Calculated properties

With r²SCAN, we obtain for fcc Cu Σ5 (310)[001] symmetric tilt grain boundary with Ru segregant (substituting for Cu, 2.47 solute atoms per nm²) (remark: the functionals differ on the solute's moment) a magnetic moment of the Ru solute of 1.22 Bohr magnetons.